Computed values

Within DFT-r2SCAN, an O atom (bonded to 2 In and 1 Zn; 3.88 Å from the defect) at interstitial H (charge -1; as a hydroxyl; nearest metals In at 2.6 Å, In at 2.6 Å, Ga at 2.7 Å, Ga at 2.8 Å and In at 2.8 Å) in InGaZnO4 in a low-density amorphous state at 5.24 g/cm³ (remark: such values missed their lab check; a learned potential made the glass; metals trap two of the electrons, and in HSE06 such forms are almost never as stable as charge +1) is found to have a ¹⁷O NMR quadrupolar coupling parameter C_Q of 4.23 MHz and a ηQ of 0.72.